Computed values

[r2SCAN] Pt2MgBa2 (Ibam): imaginary part of the dielectric constant due to interband transitions at 0.5 eV = 32, imaginary part of the dielectric constant due to interband transitions at 0.75 eV = 20, imaginary part of the dielectric constant due to interband transitions at 1 eV = 16, imaginary part of the dielectric constant due to interband transitions at 1.25 eV = 13, imaginary part of the dielectric constant due to interband transitions at 1.5 eV = 11, imaginary part of the dielectric constant due to interband transitions at 2 eV = 10